First-principles data

O2Ti(B) (C2/m), -1% uniaxial strain along [100]; CHGNet 0.3.0 (machine-learned potential); ΔE vs. the undeformed cell 0.525 meV per atom; applied uniaxial stress (σ > 0 for tension) -1.361 GPa
Al4SiC4 (P63mc), -2% biaxial strain in the (0001) plane; PET-OMAD-S+D3(BJ) (machine-learned potential); ΔE vs. the undeformed cell 13.54 meV per atom; ⟨σ_∥⟩ (tension positive) -10.38 GPa
In2LuNi (Cmcm), +1.2% biaxial strain in the (001) plane; PET-MAD-S 1.6 (machine-learned potential); ΔE vs. the undeformed cell 1.600 meV per atom; ⟨σ_∥⟩ (tension positive) 1.087 GPa
Cu2Se3Si (Cc), +1.5% biaxial strain in the (010) plane; DFT-PBEsol; ΔE vs. the undeformed cell 3.524 meV per atom; ⟨σ_∥⟩ (tension positive) 1.877 GPa
rock salt GaTe, -0.5% uniaxial strain along [110]; PET-OMat-S (machine-learned potential); ΔE vs. the undeformed cell 0.081 meV per atom; applied uniaxial stress (σ > 0 for tension) -0.189 GPa
AlOZr3 (Cmcm), +1% biaxial strain in the (001) plane; SevenNet-l3i5 (machine-learned potential); ΔE vs. the undeformed cell 2.508 meV per atom; ⟨σ_∥⟩ (tension positive) 2.276 GPa
PdSi2Zr2 (Immm), +1% uniaxial strain along [010]; PET-MAD-S 1.6 (machine-learned potential); ΔE vs. the undeformed cell 0.867 meV per atom; applied uniaxial stress (σ > 0 for tension) 1.717 GPa
O2Se (Pmc21), +1.5% biaxial strain in the (100) plane, other dimensions held; MACE-MPA-0+D3(BJ) (machine-learned potential); ΔE vs. the undeformed cell 0.979 meV per atom; ⟨σ_∥⟩ (tension positive) 0.670 GPa
C10F8 (P21/c), +2.4% uniaxial strain along [010], other dimensions held; PET-OMat-S+D3(BJ) (machine-learned potential); ΔE vs. the undeformed cell 0.217 meV per atom; applied uniaxial stress (σ > 0 for tension) 0.212 GPa
HfOS (P213), -3% uniaxial strain along [001]; DFT-r2SCAN; ΔE vs. the undeformed cell 7.364 meV per atom; applied uniaxial stress (σ > 0 for tension) -5.043 GPa
AlAsIn4P4 (R3m), +1% biaxial strain in the (11-20) plane; PET-OMAD-S+D3(BJ) (machine-learned potential); ΔE vs. the undeformed cell 2.024 meV per atom; ⟨σ_∥⟩ (tension positive) 1.305 GPa
AlV3 (Pm-3n), +0.5% biaxial strain in the (001) plane; SevenNet-l3i5 (machine-learned potential); ΔE vs. the undeformed cell -7.265 meV per atom; ⟨σ_∥⟩ (tension positive) -4.559 GPa
Cs2La2Se3Te (P3m1), +3% biaxial strain in the (11-20) plane, other dimensions held; SevenNet-0+D3(BJ) (machine-learned potential); ΔE vs. the undeformed cell 12.50 meV per atom; ⟨σ_∥⟩ (tension positive) 1.742 GPa
Br4C4S3 (P-1), +0.75% biaxial strain in the (010) plane; r²SCAN+D3(BJ)-ATM; ΔE vs. the undeformed cell 0.110 meV per atom; ⟨σ_∥⟩ (tension positive) 0.113 GPa
C6Cr3Ti2W (C2/m), -3% uniaxial strain along [010]; BEEF-vdW (remark: doubtful); ΔE vs. the undeformed cell 8.973 meV per atom; applied uniaxial stress (σ > 0 for tension) -10.22 GPa
Ag2AsCaPSr (P-3m1), +3% biaxial strain in the (0001) plane, other dimensions held; DFT-PBEsol; ΔE vs. the undeformed cell 23.22 meV per atom; ⟨σ_∥⟩ (tension positive) 5.249 GPa
AgCu4Ir (P3m1), +1% uniaxial strain along [11-20]; DFT-r2SCAN; ΔE vs. the undeformed cell 0.546 meV per atom; applied uniaxial stress (σ > 0 for tension) 1.353 GPa
BaGeIrO6 (P312), -1% biaxial strain in the (0001) plane; MACE-MPA-0 (machine-learned potential); ΔE vs. the undeformed cell 1.762 meV per atom; ⟨σ_∥⟩ (tension positive) -1.867 GPa
ordered Cd0.2Hg0.8Se (I-4), -4.5% biaxial strain in the (001) plane; Stillinger-Weber (force field); ΔE vs. the undeformed cell 26.14 meV per atom; ⟨σ_∥⟩ (tension positive) -3.394 GPa
chalcopyrite As2CdSn, +3% biaxial strain in the (001) plane; AM05; ΔE vs. the undeformed cell 9.422 meV per atom; ⟨σ_∥⟩ (tension positive) 1.864 GPa
γ-TiAl (P4/mmm), +4.5% shear strain between [110] and [001]; EAM (force field); ΔE vs. the undeformed cell 9.788 meV per atom; τ_shear 4.165 GPa
AgBaBiSr (F-43m), -2% biaxial strain in the (111) plane; PET-OMAD-S (machine-learned potential); ΔE vs. the undeformed cell 4.792 meV per atom; ⟨σ_∥⟩ (tension positive) -1.143 GPa
Mo2ReS8V (Imm2), +2.4% biaxial strain in the (010) plane, other dimensions held; r²SCAN+D3(BJ); ΔE vs. the undeformed cell 17.16 meV per atom; ⟨σ_∥⟩ (tension positive) 6.379 GPa
CuNa2S4Sb (Amm2), +3% biaxial strain in the (001) plane; MACE-MPA-0 (machine-learned potential) (remark: doubtful: it relaxed to a cell whose proportions differ from the given one's by over 8%); ΔE vs. the undeformed cell 4.326 meV per atom; ⟨σ_∥⟩ (tension positive) 0.949 GPa
Ge2Ta2Ti (P4/mbm), +6.75% shear strain between [001] and [100]; PET-OMAD-S (machine-learned potential); ΔE vs. the undeformed cell 26.32 meV per atom; τ_shear 7.815 GPa
zinc blende GaN, -2.4% uniaxial strain along [110]; MACE-MPA-0 (machine-learned potential); ΔE vs. the undeformed cell 5.377 meV per atom; applied uniaxial stress (σ > 0 for tension) -6.190 GPa
In6AlP5Sb2 (R3m), -2.4% biaxial strain in the (0001) plane; MACE-MPA-0+D3(BJ) (machine-learned potential); ΔE vs. the undeformed cell 10.76 meV per atom; ⟨σ_∥⟩ (tension positive) -2.628 GPa
B2Ga5InP8 (R3m), -1.6% uniaxial strain along [0001]; DFT-r2SCAN; ΔE vs. the undeformed cell 3.161 meV per atom; applied uniaxial stress (σ > 0 for tension) -3.335 GPa
CdPb2S3 (I4/mmm), +1% biaxial strain in the (110) plane; DFT (LDA); ΔE vs. the undeformed cell 2.299 meV per atom; ⟨σ_∥⟩ (tension positive) 1.548 GPa
ordered Hf0.5Zr0.5O2 (Cmmm), +0.75% shear strain between [100] and [001]; MACE-MPA-0 (machine-learned potential); ΔE vs. the undeformed cell 0.232 meV per atom; τ_shear 0.767 GPa
CoFe4NiPd2 (I4/mmm), +2.4% biaxial strain in the (001) plane; SevenNet-l3i5 (machine-learned potential); ΔE vs. the undeformed cell 7.529 meV per atom; ⟨σ_∥⟩ (tension positive) 3.572 GPa
Zn3Al4Ga (R-3m), +2.4% shear strain between [1-100] and [11-20]; PET-OMAD-S (machine-learned potential); ΔE vs. the undeformed cell 0.724 meV per atom; τ_shear 0.580 GPa